At the r²SCAN ΔSCF on r²SCAN+rVV10 geometries level, a surface Ru atom (bonded to 6 Al and 4 Ru, and to C of the adsorbate; 0.1 Å above the adsorbate-free surface's top heavy atom; one of 2 alike) beside reacted Cr(CO)6 (split into C5CrO5 (on Al and Ru) and CO (on Al and Ru)) on bare, unpassivated (110) RuAl (surface coverage 1.00 nm⁻²) (remark: its lab check passed, but had no case like this; its calibration, in a metal, may not carry over; other products may be lower) shows a core-level Ru 3d5/2 binding energy (from the Fermi level, calibrated to one measured line) of 278.71 eV.
According to r²SCAN ΔSCF on r²SCAN+rVV10 geometries, a surface Ru atom (bonded to H and 9 Ru; level with the adsorbate-free surface's top heavy atom; one of 2 alike) beside reacted SiHMe3 (split into C3H9Si (on Ru) and H (on Ru)) on Ru(0001) (clean surface) (surface coverage 0.99 nm⁻²) (remark: its lab check passed, but had no case like this; other products may be lower) has a core-level Ru 3d5/2 binding energy (from the Fermi level, calibrated to one measured line) of 279.69 eV, a core-level Ru 3d5/2 binding-energy shift (relative to the substrate's own line) of -0.30 eV, an initial-state part of the Ru 3d5/2 shift (relative to the substrate's own line) of -0.23 eV and a final-state (screening) part of the Ru 3d5/2 shift (relative to the substrate's own line) of -0.07 eV.